Formula	Space group	Functional	Calculated minimum direct band gap [eV]
CuAgGeS2Te	Cm	N12	0.418